Simulation summary

When TiAlO3 (R3c) is calculated with SevenNet-l3i5 (machine-learned potential) (remark: without LO-TO splitting), the maximum zone-center phonon frequency (no LO-TO splitting) is 643 1/cm. We ran PBEsol on cubic Rb2AgSbCl6 and found that its reciprocal of the direction-averaged inverse hole effective mass is 0.352 m₀. We ran PBE on Cr1 O6 Pb2 Ti1 (P4/mmm) (lattice fixed to that of Ca2TiCrO6) and found that its average nearest-neighbour interatomic distance is 2.063 angstrom and its mean distance between the lead site and the 12 closest atoms is 2.711 angstrom. We ran PBEsol+D3(BJ) on Na2HCl (R-3m) and found that its lowest zone-centre optic mode frequency (negative when imaginary) is 143.6 1/cm and its mean clamped-ion dielectric constant is 2.903. We ran PBE on As2 Ga1 P1 Sb2 (Immm) (under an applied pressure of 2 GPa) and found that its density of states within about 0.2 eV of the Fermi energy is 0.380 states/eV per atom. We ran r2SCAN on Ge2 Si1 (I-4m2) (under biaxial strain of +1% in the (110) plane) and found that its V/N is 22 A^3/atom. We ran LDA on Ga3AlPSb3 (P3m1) and found that its density of states within about 0.2 eV of the Fermi energy is 0.062 states/eV per atom. When hcp technetium (P6_3/mmc) (uniaxial strain ε = +1.2% along [1-100]) is calculated with vdW-DF-cx, the density of states within about 0.2 eV of the Fermi energy is 0.995 states/eV per atom, the Fermi velocity averaged over the Fermi surface is 5.086 10⁵ m/s, the E_strained − E_unstrained is 1.997 meV per atom and the uniaxial stress σ (positive in tension) is 4.298 GPa.